Computed values

[DFT-r2SCAN] Zr₆Ta₄N₅ [Amm2, #38]: formation energy = -1.28 eV atom⁻¹
[r²SCAN+rVV10] Li₆CS [P4/mmm, #123]: formation energy = -0.30 eV atom⁻¹
[r²SCAN+rVV10] disodium ditelluride [P6₃/mmc, #194]: formation energy = -0.84 eV atom⁻¹ [experiment: NaTe (phase not stated): formation enthalpy -173.3 kJ/mol]
[DFT-r2SCAN] hR24-tungsten triboride: formation energy = -0.31 eV atom⁻¹
[HSEsol] KAu₅S₄ [I4/m, #87]: formation energy = -0.23 eV atom⁻¹
[DFT-r2SCAN] CuZnAlS₃ [C222₁, #20]: formation energy = -0.97 eV atom⁻¹
[DFT-r2SCAN] LaBeB [P6̄m2, #187]: formation energy = 0.01 eV atom⁻¹
[DFT-r2SCAN] FeAu(CN)₃ [P2₁/m, #11]: formation energy = 0.42 eV atom⁻¹
[r²SCAN+rVV10] Al₃PS₃ [Pc, #7]: formation energy = -1.07 eV atom⁻¹
[DFT-r2SCAN] HfPt₂ [I4/mmm, #139]: formation energy = -1.11 eV atom⁻¹
[DFT-r2SCAN] La2O2(CN2) [P-3m1]: formation energy = -2.33 eV atom⁻¹
[HSEsol] ZnInAlTe4 [I-4]: formation energy = -0.53 eV atom⁻¹
[r²SCAN+U+rVV10] Tl3Fe2Br2Cl7 [Cm]: formation energy = -1.05 eV atom⁻¹
[DFT-PBE] Al₃VO₆ [R3, #146]: formation energy = -2.73 eV atom⁻¹
[DFT-r2SCAN] SiB₄O₅N₂ [Imm2, #44]: formation energy = -2.12 eV atom⁻¹
[DFT-PBE] Rb2Pd [Fm-3m]: formation energy = 0.10 eV atom⁻¹
[DFT-r2SCAN] LaNb2Ga4 [I4/mmm], no spin: formation energy = -0.48 eV atom⁻¹
[DFT-r2SCAN] CaNi₃ZnAl [P2/m, #10]: formation energy = -0.34 eV atom⁻¹
[r²SCAN+U+rVV10] Sr₂NiO₂Br₂ [I4/mmm, #139]: formation energy = -2.29 eV atom⁻¹
[DFT-PBE] Ti₂CuBe₃ [R3̄m, #166]: formation energy = -0.18 eV atom⁻¹
[DFT-PBE] MgZr₃Cu₄ [Im3̄m, #229]: formation energy = -0.11 eV atom⁻¹
[r²SCAN+U] V₂O₄·H₂O [Fmm2, #42]: formation energy = -1.87 eV atom⁻¹
[DFT-r2SCAN] MgBeSi₂N₄ [Pc, #7]: formation energy = -1.31 eV atom⁻¹
[DFT-PBE] Na3O(NO2) [Amm2]: formation energy = -0.97 eV atom⁻¹